First-principles data

With vdW-DF-C09, we obtain for Ba4Sr3MgGe4 (space group Pm, monoclinic) (remark: doubtful: the gap is so narrow that the bands may be crossed or inverted) a calculated band gap of 0.10 eV. Calculations on FrCrF6 (space group R-3m) (spins ferromagnetic) with r2SCAN yield a net magnetic moment of 0.12 μB per atom. Calculations on CuPS3 (space group P42/mnm) (at 1 GPa) with HSE06 yield a change in volume of -3.926 %. With LDA, we obtain for ZrHf2N (space group P4/nmm) a density of states within about 0.2 eV of the Fermi level of 0.717 states/eV per atom. With PBEsol, we obtain for Ti2FeCo2 (space group Immm, orthorhombic) a lattice constant a of 3.874 Å, a lattice constant b of 4.683 Å, a lattice constant c of 7.023 Å, a density of 7.025 g/cm³, a mean distance to the nearest neighbour of 2.316 Å and a shortest distance from Fe to its first shell of neighbours of 2.296 Å. With LDA, we obtain for SnGeS2 (space group R-3m) a formation energy of -0.51 eV per atom. Calculations on Cr2HgN (space group Pmmn, orthorhombic) with r2SCAN yield a density of states within about 0.2 eV of the Fermi level of 0.519 states/eV per atom, a spin polarisation near the Fermi level of 30.33 % and a largest spin moment on one atom of 3.133 μB. Calculations on TiSiC2 (space group P6_3mc, hexagonal) (uniaxial [11-20] strain of +0.75%) with HSE03 yield a calculated smallest direct gap of 1.831 eV. With PBEsol, we obtain for Ti3VMoN5 (space group R3m, rhombohedral) a volume of 9.2 Å³ per atom. With MS1, we obtain for Mg2Cd2SSe3 (space group P3m1, trigonal) a mean electron effective mass of 0.18 electron masses. With SCAN, we obtain for MnNbZn4 (space group F-43m, cubic) a net magnetic moment of 0.12 μB per atom. Calculations on CBrN (space group Pmmn) with vdW-DF3-opt1 yield a volume of 20.7 Å³ per atom. Calculations on Ta6ZrRu (space group I4/mmm, tetragonal) with r2SCAN yield a volume of 17.7 Å³ per atom. Calculations on Sr2SnBi2 (space group Immm, orthorhombic) with vdW-DF3-opt1 yield a density of states within about 0.2 eV of the Fermi level of 0.438 states/eV per atom. Calculations on Ag2HfS2Se (space group C2/m) (+2% uniaxial strain along [010]) with MS2 yield a calculated smallest direct gap of 1.347 eV. With MACE-MPA-0 (machine-learned potential), we obtain for IrGa2Al6 (space group P-62m, hexagonal) an elastic constant C44 of 24.13 GPa, a Poisson's ratio (Hill average) of 0.382, a longitudinal speed of sound in a polycrystal of 4.810 km/s, a transverse speed of sound in a polycrystal of 2.102 km/s and an elastic Debye temperature of 277.2 K.